Simulation summary

Task: estimate the r²SCAN-D4/SMD//B3LYP-D4 result for Si-Si back-bond oxidation of edge SiHF-Si on an H-saturated Si10 cluster mimicking a (100) silicon face, by peroxyacetic acid and HF in water (stepwise oxidation by 1 molar preassociated etchant with 3 added explicit waters) (remark: this method missed its lab check; the change with temperature is unreliable).
Answer: log10 of the reaction rate per bond in 1/s from the Eyring equation at 80 °C with the preassociated etchant complex at 1 M 5.1

Q: What does r²SCAN ΔSCF on r²SCAN+rVV10 geometries give for an N atom (in C2H7NSi; bonded to 2 C and Si; accepting an H bond from O) of the adsorbed product of the step O-H* + O-SiH(NMe2)2* → (O)2SiH(NMe2)* + HNMe2 (earlier: SiH(NMe2)3 binds at O-H and loses NMe2 as HNMe2) on amorphous InGaZnO$_{4}$ surface at a coverage of 6.9 OH per nm² (coverage 0.86 × 10¹⁴ cm⁻²) (remark: not checked against measurements; one small patch, and a learned potential made the glass; the surface is metastable, as it has a lower form; the product may have lower forms)?
A: The E$_{B}$(N 1s) − E$_{B}$(N 1s, N bonded to 2 C and Si in gas-phase SiH(NMe2)3) is -0.65 eV, the initial-state term of the nitrogen 1s core-level shift (CLS), taking nitrogen bonded to 2 C and Si in an isolated SiH[N(CH₃)₂]₃ molecule as zero is 0.35 eV and the final-state contribution to the N 1s core-level shift vs. N bonded to 2 C and Si in gas-phase SiH(NMe2)3 is -1.00 eV.

Task: estimate the DFT-r2SCAN result for a Ga atom (bonded to 4 O; 3.46 Å from the defect) at an O vacancy holding one H (charge -1; as H on metal; the missing O was bonded to 2 Ga and 1 Zn; nearest metals Ga at 1.5 Å, Ga at 1.7 Å, Zn at 2.1 Å, Zn at 3.2 Å and Zn at 3.4 Å) in amorphous InGaZnO_x (In/Ga/Zn molar ratio 1/1/2) (remark: such values missed their lab check; a learned potential made the glass; metals trap two of the electrons, and in HSE06 such forms are almost never as stable as charge +1).
Answer: ⁷¹Ga quadrupole coupling C_Q (eQV_zz/h) 11.3 MHz and quadrupolar asymmetry parameter η$_{Q}$ 0.53

Q: What does r²SCAN+rVV10 give for the etch step (*Si)(*SiH)Si(OH)2 + OH(g) → (*SiH)Si(OH)3 + *Si• (OH• breaking the Si-Si back bond; once the site has reacted with 1 H2O) on Si(110), with one H on each top Si atom (1.25 nm² cell)?
A: The ZPE correction to the reaction energy (separated reactants → product) is 0.12 eV.